Simulation summary

* Al2S2Se [C2/m, no. 12], 2D sheet, 1-layer slab: r2SCAN+D3(BJ) effective mass of electrons 0.74 m0